Simulation summary

benitoite-type KMgP3O9 was studied in DFT-r2SCAN, where its largest longitudinal e equals 0.06 C/m², its largest longitudinal d equals 0.6 pC/N, its largest shear d equals 1.2 pC/N, its size of hydrostatic d equals 0.0 pC/N, its largest longitudinal g equals 13.1 mV m/N and its largest thickness coupling k2 equals 0.1 %.
NSe2 in P1 was studied in r2SCAN+rVV10 and r2SCAN, where its largest longitudinal e equals 0.10 C/m², its largest thickness coupling k2 equals 0.8 %, its largest clamped film e31f equals 0.06 C/m² and its largest harvesting figure equals 0.09 GPa.
BaPdTe in I41md was studied in r2SCAN+rVV10 and r2SCAN, where its largest longitudinal e equals 0.42 C/m², its largest longitudinal d equals 6.3 pC/N, its largest shear d equals 11.7 pC/N, its size of hydrostatic d equals 0.6 pC/N, its largest longitudinal g equals 41.0 mV m/N and its largest thickness coupling k2 equals 1.0 %.
Within r2SCAN+rVV10 and r2SCAN, SnI2O6F2 in P21 is found to have a largest longitudinal e of 0.12 C/m², a largest longitudinal d of 3.4 pC/N, a largest shear d of 9.3 pC/N, a size of hydrostatic d of 1.6 pC/N, a largest longitudinal g of 48.6 mV m/N and a largest thickness coupling k2 of 0.5 %.